Computed values

We ran DD-PBE0 on HSE06 geometries on an O–vacancy defect pair (O_N–V_Al) in AlN (charge -1, spin 1/2, about C1 symmetry, nucleus: N with 3 Al at 1.80 Å, 3.45 Å from the atom with the most spin) and found that its ¹⁴N isotropic hyperfine coupling constant is 3.78 MHz, its b(¹⁴N) in A∥ = a + 2b is 2.62 MHz, its ¹⁴N nuclear quadrupole coupling constant is -0.34 MHz and its ∫(ρ↑ − ρ↓) dV over the atom's Voronoi cell is 0.049 electrons.